When the reaction cyclo[CCHCHCHCHCH]* → cyclo[CCCHCHCHCH]* + H* on Ir(100) is calculated with r²SCAN+rVV10//rev-vdW-DF2 (remark: not checked against measurements), the reaction energy (each species adsorbed separately) is -0.36 eV.